Calculated properties

Q: What does LDA give for Ni2AgPb [Fm-3m, cubic] (remark: doubtful: it includes the strain energy of another functional's geometry)?
A: The heat of formation is 0.2 eV atom⁻¹.

Task: estimate the PET-OMAD-S (machine-learned potential) result for NaBiS2 [R3m, rhombohedral] (R3m-ordered, unlike-pair fraction 55%).
Answer: heat of formation -0.7 eV atom⁻¹

Q: What does r2SCAN+rVV10 give for Ir2PbGa2 [P63/mmc, hexagonal]?
A: The heat of formation is -0.2 eV atom⁻¹.

Q: What does optB88-vdW give for Al3In2P2Sb3 [Cm, monoclinic] (remark: doubtful: it includes the strain energy of another functional's geometry)?
A: The heat of formation is -0.3 eV atom⁻¹.